DFT results

According to r²SCAN, MgO<sub>6</sub>Se<sub>2</sub>Tl<sub>2</sub> (R-3m) has an electron band mass of 1.30 m_e.
According to r²SCAN, ORaSZn (Cmcm) has an electron band mass of 0.24 m_e.
According to r²SCAN, silver hydrogen phosphate (P3<sub>1</sub>12) has an electron band mass of 0.56 m_e.
At the r²SCAN level, strontium niobium oxynitride (Ima2) shows an electron band mass of 0.61 m_e.
At the r2SCAN+rVV10 level, Br<sub>4</sub>LiSrTl (P2<sub>1</sub>/m) shows an electron band mass of 0.87 m_e.
At the r²SCAN level, As<sub>2</sub>CaCdNa<sub>2</sub> (Pmc2<sub>1</sub>) shows an electron band mass of 0.11 m_e.
According to r2SCAN+rVV10, Cl<sub>2</sub>HgTl<sub>2</sub> (Cmcm) has an electron band mass of 0.29 m_e.
At the r2SCAN+rVV10 level, Cd<sub>2</sub>MgMnTe<sub>4</sub> (Pmm2) shows an electron band mass of 0.24 m_e.
At the r2SCAN+rVV10 level, H<sub>4</sub>Na<sub>2</sub>O<sub>6</sub>Po (C2/c) shows an electron band mass of 0.68 m_e.
According to r²SCAN, PZT 75/25 (Pm) has an electron band mass of 2.10 m_e.
According to r2SCAN+rVV10, As<sub>2</sub>DyK<sub>3</sub>S<sub>8</sub> (C2/c) has an electron band mass of 1.10 m_e.
According to r2SCAN+U, BaMn(SO4)2 (P321) has an electron band mass of 2.00 m_e.